First-principles data

Calculations on an O atom (bonded to 3 Ga; 3.38 Å from the defect) at interstitial H (charge +1; as a hydroxyl; nearest metals Ga at 2.4 Å, Zn at 2.6 Å, Ga at 2.6 Å, In at 2.7 Å and In at 2.7 Å) in a-InGaZnO4 obtained at a quenching rate of 270 K ps⁻¹ with r²SCAN (remark: not checked against measurements; a learned potential made the glass; without the cell's charged background, about 0.2 eV higher per unit of positive charge; with the core hole its sign may differ) yield an initial-state O 1s binding-energy shift (relative to its element's mean in the defect-free film) of -0.01 eV and an initial-state O 1s binding-energy shift (relative to the same atom without the defect) of 0.10 eV.